Q: What does RPBE give for the cubic CsK2(311) surface in Fd-3m?
A: The surface energy σ is 0.08 J/m2.

Q: What does DFT (r2SCAN) give for Al32O in Pm-3m (no spin)?
A: The heat of formation is -0.06 eV per atom.